PBEsol+D3(BJ) run on tetragonal MgGa6Al (P4/mmm), V(Al)^{0} center, 32-atom cell finished: DOS within ~0.4 eV of EF = 0.380 states/eV per atom